Simulation summary

With LDA, we obtain for the (110) surface of tetragonal Ca3BN3 in P4/mmm, No. 123 (10.1 Å slab) (remark: doubtful: it includes the strain energy of another functional's geometry) a surface energy σ of 0.8 J m⁻².

With PBE, we obtain for the (001) surface of NaHg in Cmcm (5.4 Å film) a surface energy σ of 0.2 J m⁻².

Calculations on the (100) surface of monoclinic TiHfGe2Si2 in C2, No. 5 (8.8 Å slab) with SevenNet-l3i5 (machine-learned potential) yield a surface energy σ of 1.3 J m⁻².

Calculations on the (110) surface of tetragonal moly disilicide (6.8 Å slab) with LDA (remark: doubtful: it includes the strain energy of another functional's geometry) yield a surface energy σ of 2.5 J m⁻².

Calculations on the (111) surface of cubic lanthanum hexaboride (LaB6) in Pm-3m, No. 221 (4.8 Å slab) with PET-OMAD-S (machine-learned potential) yield a surface energy σ of 1.6 J m⁻².

Calculations on the (11-20) surface of rhombohedral bismuth monophosphide (BiP) in R3m, No. 160 (12.2 Å slab) with PBE (remark: doubtful: it includes the strain energy of another functional's geometry) yield a surface energy σ of 0.4 J m⁻².

With MACE-MPA-0 (machine-learned potential), we obtain for the (0001) surface of hcp cobalt metal (11.9 Å slab) a surface energy σ of 2.3 J m⁻². Experiment gives Co (β (HCP), P63/mmc) a mean surface energy of 2.1 J/m².

With LDA, we obtain for the (100) surface of monoclinic AlIn2Cu3O6 in C2/m, No. 12 (14.3 Å slab) (remark: doubtful: it includes the strain energy of another functional's geometry) a surface energy σ of 1.9 J m⁻².